DFT results

Crystal, Symmetry, System, Theory, Remark, Result
AgBS₂, #161, "P_{S} defect, site 18b at 0.13 0.02 0.12", r2SCAN with HSE06 band edges, further charges may be stable, no. of unpaired e⁻ (charge 0) 1; no. of unpaired e⁻ (charge -1) 0.00
wurtzite-stannite Cu₂MgSiSe₄, -, P_{Si} defect, r2SCAN with HSE06 band edges, -, no. of unpaired e⁻ (charge +1) 0.00; no. of unpaired e⁻ (charge 0) 1; no. of unpaired e⁻ (charge -1) 0.00
hafnium nitride (Hf₃N₄), #12, "C_{N} defect, site 4i at 0.38 0 0.11", r2SCAN with HSE06 band edges, -, no. of unpaired e⁻ (charge +3) 0.00; no. of unpaired e⁻ (charge +1) 0.00; no. of unpaired e⁻ (charge 0) 1; no. of unpaired e⁻ (charge -1) 0.00
sodium copper zirconium sulfide (Na₂Cu₂ZrS₄), #12, Cu_{Zr} defect, r2SCAN with HSE06 band edges, -, no. of unpaired e⁻ (charge -2) 1; no. of unpaired e⁻ (charge -3) 0.00
RbSn2(PO4)3, R-3, "O vacancy, site 18f at 0.03 0.83 0.1", r2SCAN with HSE06 band edges, -, no. of unpaired e⁻ (charge +2) 0.00; no. of unpaired e⁻ (charge 0) 0.00; no. of unpaired e⁻ (charge -1) 1; no. of unpaired e⁻ (charge -2) 0.00
scheelite-type SrMoO₄, #88, Moᵢ defect, r2SCAN with HSE06 band edges, further charges may be stable, no. of unpaired e⁻ (charge +4) 0.00; no. of unpaired e⁻ (charge +3) 1; no. of unpaired e⁻ (charge +2) 0.00; no. of unpaired e⁻ (charge +1) 1; no. of unpaired e⁻ (charge 0) 0.00
wurtzite-derived Zn₃WN₄, -, "O_{N} defect, site 2a at 0 0.83 0.15", r2SCAN with HSE06 band edges, -, no. of unpaired e⁻ (charge +1) 0.00; no. of unpaired e⁻ (charge 0) 1; no. of unpaired e⁻ (charge -1) 0.00
cubic In₂O₃, -, "B_{In} defect, site 24d at 0.28 0 0.25", r2SCAN with HSE06 band edges, -, no. of unpaired e⁻ (charge +4) 0.00; no. of unpaired e⁻ (charge +3) 1; no. of unpaired e⁻ (charge +2) 0.00; no. of unpaired e⁻ (charge +1) 1; no. of unpaired e⁻ (charge 0) 0.00
olivine-type Mg₂SnS₄, -, Sᵢ defect, r2SCAN with HSE06 band edges, further charges may be stable, no. of unpaired e⁻ (charge +2) 0.00; no. of unpaired e⁻ (charge 0) 0.00; no. of unpaired e⁻ (charge -1) 1; no. of unpaired e⁻ (charge -2) 0.00
brannerite-type MgV₂O₆, -, "F_{O} defect, site 4i at 0.35 0 0.89", r2SCAN with HSE06 band edges, -, no. of unpaired e⁻ (charge +1) 0.00; no. of unpaired e⁻ (charge 0) 1
cesium zirconium fluoride (Cs₂ZrF₆), #164, Sr_{Cs} defect, r2SCAN with HSE06 band edges, further charges may be stable, no. of unpaired e⁻ (charge +1) 0.00; no. of unpaired e⁻ (charge 0) 1
Bi3B5O12, Pnma, "Pb on Bi's site, site 4c at 0.04 0.25 0.19", r2SCAN+rVV10 with HSE06 band edges, further charges may be stable, no. of unpaired e⁻ (charge 0) 1; no. of unpaired e⁻ (charge -1) 0.00
ternary skutterudite Ge₃Ir₂S₃, -, "V_{Ir} defect, site 18f at 0.0 0.5 0.75", r2SCAN with HSE06 band edges, further charges may be stable, no. of unpaired e⁻ (charge 0) 1; no. of unpaired e⁻ (charge -1) 0.00; no. of unpaired e⁻ (charge -2) 1; no. of unpaired e⁻ (charge -3) 0.00
ErBi₂O₄Cl, #123, S_{Cl} defect, r2SCAN with HSE06 band edges, further charges may be stable, no. of unpaired e⁻ (charge 0) 1; no. of unpaired e⁻ (charge -1) 0.00
BaSi₇N₁₀, #7, "N_{Si} defect, site 2a at 0.42 0.03 0.34", r2SCAN with HSE06 band edges, further charges may be stable, no. of unpaired e⁻ (charge +1) 0.00; no. of unpaired e⁻ (charge -1) 0.00; no. of unpaired e⁻ (charge -2) 1; no. of unpaired e⁻ (charge -3) 2
Cu₂SiSe₃, #9, Se_{Si} defect, r2SCAN with HSE06 band edges, further charges may be stable, no. of unpaired e⁻ (charge 0) 0.00; no. of unpaired e⁻ (charge -1) 1; no. of unpaired e⁻ (charge -2) 0.00
diamond (C), -, Agᵢ defect, r2SCAN with HSE06 band edges, -, no. of unpaired e⁻ (charge +1) 0.00; no. of unpaired e⁻ (charge 0) 1; no. of unpaired e⁻ (charge -1) 0.00
KSi2P3, C2/c, "As on Si's site, site 8f at 0.22 0.44 0.63", r2SCAN with HSE06 band edges, -, no. of unpaired e⁻ (charge +1) 0.00; no. of unpaired e⁻ (charge 0) 1
Ge₄Se₃S, #2, "vanadium substituting for germanium, site 2i at 0.24 0.62 0.62", r2SCAN+rVV10 with HSE06 band edges, -, no. of unpaired e⁻ (charge 0) 3
barium tin oxide (Ba₂Sn₃O₈), #12, K_{Ba} defect, r2SCAN with HSE06 band edges, -, no. of unpaired e⁻ (charge +1) 0.00; no. of unpaired e⁻ (charge 0) 1; no. of unpaired e⁻ (charge -1) 0.00
PtP₂S₆, #5, "F_{S} defect, site 4c at 0.24 -0.0 0.76", r2SCAN+rVV10 with HSE06 band edges, -, no. of unpaired e⁻ (charge +1) 0.00; no. of unpaired e⁻ (charge 0) 1; no. of unpaired e⁻ (charge -1) 0.00
CsTeSe₃, #14, "Sb_{Se} defect, site 4e at 0.45 0.2 0.58", r2SCAN+rVV10 with HSE06 band edges, -, no. of unpaired e⁻ (charge +1) 0.00; no. of unpaired e⁻ (charge 0) 1; no. of unpaired e⁻ (charge -1) 0.00
BiScO3, C2/c, "Cl on O's site, site 8f at 0.16 0.46 0.37", r2SCAN with HSE06 band edges, -, no. of unpaired e⁻ (charge +1) 0.00; no. of unpaired e⁻ (charge 0) 1; no. of unpaired e⁻ (charge -1) 0.00
actinium chloride (AcCl₃), #176, Sr_{Ac} defect, r2SCAN+rVV10 with HSE06 band edges, further charges may be stable, no. of unpaired e⁻ (charge 0) 1; no. of unpaired e⁻ (charge -1) 0.00
chalcopyrite BeGeN₂, -, V_{N} defect, r2SCAN with HSE06 band edges, -, no. of unpaired e⁻ (charge +1) 0.00; no. of unpaired e⁻ (charge 0) 1; no. of unpaired e⁻ (charge -1) 0.00
VO(PO4), P4/n, Co on V's site, r2SCAN+rVV10 with HSE06 band edges, -, no. of unpaired e⁻ (charge 0) 2; no. of unpaired e⁻ (charge -1) 5; no. of unpaired e⁻ (charge -2) 4
Ga(IO₃)₃, #173, "N_{O} defect, site 6c at 0.13 0.55 0.79", r2SCAN with HSE06 band edges, further charges may be stable, no. of unpaired e⁻ (charge +3) 0.00; no. of unpaired e⁻ (charge +2) 1; no. of unpaired e⁻ (charge 0) 1; no. of unpaired e⁻ (charge -1) 0.00
calcium scandium oxide (CaSc₂O₄), #227, V_{Sc} defect, r2SCAN with HSE06 band edges, -, no. of unpaired e⁻ (charge +3) 0.00; no. of unpaired e⁻ (charge +1) 0.00; no. of unpaired e⁻ (charge -2) 1; no. of unpaired e⁻ (charge -3) 0.00
tetragonal PbTiO₃, #99, Moᵢ defect, r2SCAN with HSE06 band edges, further charges may be stable, no. of unpaired e⁻ (charge +6) 0.00; no. of unpaired e⁻ (charge +5) 1; no. of unpaired e⁻ (charge +2) 4
α-ZnP2, P43212, "S on P's site, site 8b at 0.01 0.02 0.37", r2SCAN with HSE06 band edges, -, no. of unpaired e⁻ (charge +1) 0.00; no. of unpaired e⁻ (charge 0) 1; no. of unpaired e⁻ (charge -1) 0.00
antiperovskite Ca3SnO, Pm-3m, O on Sn's site, r2SCAN with HSE06 band edges, further charges may be stable, no. of unpaired e⁻ (charge +1) 1; no. of unpaired e⁻ (charge 0) 0.00
Cu2S, P43212, interstitial H, r2SCAN with HSE06 band edges, -, no. of unpaired e⁻ (charge +1) 0.00; no. of unpaired e⁻ (charge 0) 1; no. of unpaired e⁻ (charge -1) 0.00